Calculated properties

Formula; Symmetry; Case; Method; Remark; Result
Er3PdCu; R3; -; r²SCAN; -; ΔE_f -0.49 eV per atom
Lu3Ta12NbO36; Pm; -; r²SCAN; the magnetic order is undecided; "largest atomic magnetic moment 1.01 μ_B; J_s 0.04 T; energy gain of the FM state over the most stable alternative spin configuration 0.0 meV per magnetic atom"
Mn2Co5Si12; P4/mmm; neutral manganese-site vacancy; r²SCAN; -; vacancy-induced change in total magnetic moment 0.00 μ_B
PbSn3(PO4)4; P2_1; -; PBEsol; -; ΔE_f -2.04 eV per atom
LuBiO4; P4/nbm; -; HSE06+D3; -; ΔE_f -2.08 eV per atom
Mg7Hg6ReTe14; R3; -; r2SCAN+rVV10; -; "shear modulus of elasticity 12 GPa; elastic modulus 33 GPa"
Pb2ZrTcO6; P2_1/c; -; r²SCAN; -; compression modulus 177 GPa
CsRa3TaO6; R-3c; -; HSE06; -; calculated bandgap energy 4.25 eV
Sr2NiO3; Immm; -; DD-r2SCANH with spin-orbit coupling; -; calculated bandgap energy 3.27 eV
Rb2In3Re5O20; C2/c; -; r²SCAN; -; "average surface energy of the equilibrium crystal shape 0.14 J m-2; dominant facet family's share of the equilibrium crystal shape (ECS) area 32 %; particle flatness (Wulff model) 1.03; elongation of the equilibrium crystal shape 1.1; Wadell sphericity of the Wulff polyhedron 0.91; 5 nm particle formation energy -1.746 eV per atom"
Er2TeSe2; Immm; -; r2SCAN+rVV10; 4f levels left out; calculated bandgap energy 1.68 eV
NH4Mo3S6·NH3; P1; (001) face; r2SCAN+rVV10; may be polar; γ_surf 0.39 J m-2
Zr3Al; Pm-3n; (211) face; r²SCAN; -; γ_surf 1.70 J m-2
Zn4PSeSCl; Pc; -; the study of doping limits (r2SCAN, against HSE06's band edges); -; "E_pin(p-type) − E_VBM 1.15 eV; min(n-type doping limit below CBM, p-type doping limit above VBM) 1.13 eV"
ScAl2B4; R-3m; -; r²SCAN; -; ΔE_f -0.40 eV per atom
Cs8ThPt6; R-3; -; r2SCAN+rVV10; -; ΔE_f -0.21 eV per atom
ordered Rb0.5Na0.5SmO2; P6_3/mmc; -; r²SCAN; -; ΔE_f -2.89 eV per atom
SrNi4B; Pnma; (001) surface, no spin; r²SCAN; -; γ_surf 1.24 J m-2
Cs4Mo4(TeO4)(SO4)7; P3; -; r2SCAN+U; -; "shear modulus of elasticity 18 GPa; elastic modulus 43 GPa"
Ba3Pt4Zn4; I-43m; -; r²SCAN; -; net spin moment 0.00 μ_B/atom
Ag2BeSiSe2S2; Pc; -; r2SCAN+rVV10; -; V/N 20.6 Å^3/atom
LaPt; Pnma; -; r²SCAN; another defect is cheaper; formation energy of the most stable exchange antisite pair 5.27 eV
Mo3Ga2; P4/mbm; -; r²SCAN; -; net spin moment 0.00 μ_B/atom
Ba5Nb2O9(O2); C2/c; -; DD-RSH-CAM with spin-orbit coupling; -; calculated E_g^dir − E_g (DD-RSH-CAM) 0.00 eV
Ca8PtGe15O40; P2; -; r2SCANh; -; V/N 10.8 Å^3/atom
CuAlSiSe4; I-4; -; the study of doping limits (r2SCAN+rVV10, against HSE06's band edges); -; "E_pin(p-type) − E_VBM 0.39 eV; n-type Fermi-level pinning position below the conduction band edge 1.50 eV; min(n-type doping limit below CBM, p-type doping limit above VBM) 0.39 eV"
CuBS2; Pna2_1; -; r²SCAN; -; "calculated density 4.08 g/cm^3; decomposition energy (negative if stable) 17 meV/atom; cohesive energy E_c 4.43 eV per atom"
Y3IrSn2; Pnma; -; r²SCAN; -; "largest atomic magnetic moment 0.03 μ_B; J_s 0.02 T; magnitude of the spin polarisation of the Fermi-level density of states 18 %"
BaCoGa6; P4/mmm; -; r²SCAN; -; compression modulus 67 GPa
B3S3Cl3; P6_3/m; (20-21) face; r2SCAN+rVV10; -; γ_surf 0.10 J m-2
Li2NbF6; P-31m; -; r²SCAN; -; "calculated density 3.79 g/cm^3; decomposition energy (negative if stable) 2 meV/atom; cohesive energy E_c 4.91 eV per atom"
C2SF6; P2_1/m; -; DD-r2SCANH; -; calculated bandgap energy 9.66 eV